Computed values

Task: estimate the HSE06+BSE result for Sc₄SrPbO₈ (space group P-31m).
Answer: binding energy of the lowest direct exciton 0.731 eV, energy of the lowest bright exciton 3.743 eV and refractive index at 589 nm with excitons 2.197

Task: estimate the HSE06+BSE result for AlNa₂H₅ (space group P4/mmm) ((110)-plane biaxial strain: +3.6%, cell clamped out of plane).
Answer: binding energy of the lowest direct exciton 0.748 eV

Task: estimate the HSE06+BSE result for Li₂TeF₆ (space group P-31m) (P-31m-type order, 33% pairs of dissimilar atoms).
Answer: binding energy of the lowest direct exciton 1.140 eV and energy of the lowest bright exciton 2.339 eV

In the lab, SiO2 (amorphous) at ambient pressure shows a refractive index of 1.46 (infrared). In the lab, SiO2 (α-quartz, P3121) at ambient pressure shows an exciton binding energy of 0.6 eV (single crystal, approximate, absorption edge minus first exciton peak).
Q: What does HSE06+BSE give for SiO₂ (space group Ama2) (at p = 12 GPa)?
A: The binding energy of the lowest direct exciton is 1.191 eV and the refractive index at 589 nm with excitons is 1.630.

Q: What does G0W0+BSE give for HfSiO₄ (space group F-43m)?
A: The binding energy of the lowest direct exciton is 1.239 eV and the refractive index at 589 nm with excitons is 1.583.

Task: estimate the HSE06+BSE result for La₂CaGeO₆ (space group R-3) (remark: doubtful).
Answer: binding energy of the lowest direct exciton 0.700 eV, energy of the lowest bright exciton 5.816 eV and refractive index at 589 nm with excitons 2.086

Task: estimate the HSE06+BSE result for Tl2H4AsPO8 (space group C2).
Answer: binding energy of the lowest direct exciton 1.464 eV, energy of the lowest bright exciton 4.228 eV and refractive index at 589 nm with excitons 1.936

Q: What does HSE06+BSE give for VBi₂AsO₈ (space group I-4)?
A: The binding energy of the lowest direct exciton is 0.540 eV, the energy of the lowest bright exciton is 3.200 eV, the onset of strong absorption (10 per μm) is 3.061 eV, the reflectance at 589 nm is 19.15 % and the refractive index at 589 nm is 2.556.

Task: estimate the HSE06+BSE result for Y₂C₃N₆ (space group C2/m).
Answer: binding energy of the lowest direct exciton 0.812 eV, energy of the lowest bright exciton 2.972 eV and refractive index at 589 nm with excitons 2.200

Q: What does G0W0+BSE give for GeI3 (space group R-3)?
A: The binding energy of the lowest direct exciton is 1.126 eV, the energy of the lowest bright exciton is 3.015 eV and the refractive index at 589 nm with excitons is 2.099.

Q: What does HSE06+BSE give for tetragonal VLaO₄ (space group I4₁/amd) (remark: doubtful)?
A: The binding energy of the lowest direct exciton is 1.071 eV, the energy of the lowest bright exciton is 3.955 eV and the refractive index at 589 nm with excitons is 2.113.

Q: What does HSE06+BSE give for TaAl₂LiO₆ (space group R-3)?
A: The binding energy of the lowest direct exciton is 1.267 eV, the energy of the lowest bright exciton is 4.907 eV and the refractive index at 589 nm with excitons is 2.055.

Q: What does G0W0+BSE give for Hf₂ScLiO₆ (space group R3) (at the lattice parameters of LiScPb₂O₆)?
A: The binding energy of the lowest direct exciton is 0.963 eV, the energy of the lowest bright exciton is 5.825 eV and the refractive index at 589 nm with excitons is 2.075.

Task: estimate the HSE06+BSE result for CH4N2Se (space group Pmc21) (on the lattice of CH4N2S) (remark: doubtful: a control may not isolate what it is meant to, or may not be quite as described).
Answer: binding energy of the lowest direct exciton 1.038 eV and energy of the lowest bright exciton 3.239 eV

Q: What does HSE06+BSE give for ScNa₃Cl₆ (space group R-3) (at the lattice parameters of Na₃LuCl₆)?
A: The binding energy of the lowest direct exciton is 2.141 eV, the energy of the lowest bright exciton is 4.095 eV and the refractive index at 589 nm with excitons is 1.833.

As measured, unstrained Na2CO3 (C2/m) has a refractive index of 1.535 (powder).
Q: What does G0W0+BSE give for Na₂CO₃ (space group P6₃/mmc) (biaxially strained by -0.5% in the (0001) plane)?
A: The binding energy of the lowest direct exciton is 1.899 eV and the refractive index at 589 nm with excitons is 1.562.

Task: estimate the HSE06+BSE result for Hg₂KF₅ (space group Immm).
Answer: binding energy of the lowest direct exciton 0.882 eV and refractive index at 589 nm with excitons 1.868

Q: What does HSE06+BSE give for CH₄N₂S (space group Pmc2₁)?
A: The binding energy of the lowest direct exciton is 1.444 eV, the energy of the lowest bright exciton is 3.744 eV and the refractive index at 589 nm with excitons is 1.973.

Task: estimate the HSE06+BSE result for C7H6N2 (space group P21) (at 0.5 GPa).
Answer: binding energy of the lowest direct exciton 1.281 eV, energy of the lowest bright exciton 3.196 eV and refractive index at 589 nm with excitons 1.970

Task: estimate the HSE06+BSE result for α-CF₄ (space group C2/c) (at p = 1 GPa).
Answer: binding energy of the lowest direct exciton 3.376 eV, energy of the lowest bright exciton 9.782 eV and refractive index at 589 nm with excitons 1.367

Q: What does HSE06+BSE give for Li2SnF6 (space group P-31m)?
A: The binding energy of the lowest direct exciton is 2.413 eV, the energy of the lowest bright exciton is 5.531 eV and the refractive index at 589 nm with excitons is 1.535.

Q: What does G0W0+BSE give for C₈H₁₀N₂ (space group P2₁/c) (at p = 8 GPa)?
A: The binding energy of the lowest direct exciton is 1.405 eV, the energy of the lowest bright exciton is 6.648 eV and the refractive index at 589 nm with excitons is 1.781.

In the lab, K2GeF6 (P-3m1) shows a refractive index of 1.383 (at 589 nm, middle principal value).
Q: What does HSE06+BSE give for K2GeF6 (space group Fm-3m)?
A: The binding energy of the lowest direct exciton is 3.198 eV, the energy of the lowest bright exciton is 6.479 eV and the refractive index at 589 nm with excitons is 1.455.

Q: What does HSE06+BSE give for AlLaF₆ (space group Fm-3m) (+2% [110] uniaxial strain, lateral dimensions fixed) (remark: doubtful)?
A: The binding energy of the lowest direct exciton is 2.858 eV, the energy of the lowest bright exciton is 6.481 eV and the refractive index at 589 nm with excitons is 1.412.

Task: estimate the HSE06+BSE result for Ca3Al3Sn2VO14 (space group P321).
Answer: binding energy of the lowest direct exciton 1.367 eV and energy of the lowest bright exciton 1.935 eV

Task: estimate the HSE06+BSE result for C₈H₁₄O₄ (space group P1) (at p = 1 GPa).
Answer: binding energy of the lowest direct exciton 3.928 eV, energy of the lowest bright exciton 5.937 eV and refractive index at 589 nm with excitons 1.679

Task: estimate the HSE06+BSE result for GaLuB₂O₆ (space group R-3) (biaxially strained by -1.5% in the (0001) plane) (remark: doubtful).
Answer: binding energy of the lowest direct exciton 1.718 eV, energy of the lowest bright exciton 5.618 eV and refractive index at 589 nm with excitons 1.912

Q: What does HSE06+BSE give for C₂H₆Cd (space group P2₁/c)?
A: The binding energy of the lowest direct exciton is 1.108 eV, the energy of the lowest bright exciton is 4.147 eV and the refractive index at 589 nm with excitons is 1.979.

Task: estimate the HSE06+BSE result for C2H12Ga2N2 (space group P21/c) (at 0.5 GPa).
Answer: binding energy of the lowest direct exciton 1.175 eV, energy of the lowest bright exciton 5.005 eV and refractive index at 589 nm with excitons 1.840

Q: What does HSE06+BSE give for C₆H₁₆ClN (space group P31c)?
A: The binding energy of the lowest direct exciton is 1.545 eV, the energy of the lowest bright exciton is 5.796 eV and the refractive index at 589 nm with excitons is 1.681.

Q: What does HSE06+BSE give for CaGeSe2O8 (space group R-3m) (on the lattice of CaGeS2O8)?
A: The binding energy of the lowest direct exciton is 0.744 eV, the energy of the lowest bright exciton is 3.488 eV and the refractive index at 589 nm with excitons is 2.153.

In the lab, AlK3F6 (I41/a) shows a refractive index of 1.377 (at 589 nm).
Q: What does HSE06+BSE give for AlK₃F₆ (space group I4/m)?
A: The binding energy of the lowest direct exciton is 1.773 eV and the refractive index at 589 nm with excitons is 1.439.